Simulation summary

We ran r2SCAN on CeCr4Al8 [I4/mmm] and found that its states at the Fermi level per eV per atom of its element (Ce 5d) is 0.36, its states at the Fermi level per eV per atom of its element (Ce 4f) is 1.27, its states at the Fermi level per eV per atom of its element (Cr 3d) is 0.36 and its states at the Fermi level per eV per atom of its element (Al 3p) is 0.13.
When CsAuI2Br [I4/mmm] is calculated with r2SCAN+rVV10, the electrons per atom (filled shells, Br 4p) is 5.5 and the band centre from the valence band top (filled shells, Br 4p) is -2.25 eV.
When HfZrTiNi2Pd2As4 [Pm] is calculated with r2SCAN, the quadrupole coupling size (Zr) is 9.49 MHz, the highest NQR line (Zr) is 2.79 MHz, the field gradient Vzz (Ti) is -1.20 ×10²¹ V/m², the field gradient's asymmetry (Ti) is 0.52, the quadrupole coupling size (Ti) is 7.19 MHz and the highest NQR line (Ti) is 1.50 MHz.
We ran r2SCAN on La2Pt3CuSi4 [P-4m2] and found that its electrons per atom (filled shells, La 5d) is 2.3, its band centre from the Fermi level (filled shells, La 5d) is -2.86 eV, its electrons per atom (filled shells, La 4f) is 0.2, its band centre from the Fermi level (filled shells, La 4f) is -2.18 eV, its electrons per atom (filled shells, Pt 5d) is 8.9 and its band centre from the Fermi level (filled shells, Pt 5d) is -4.29 eV.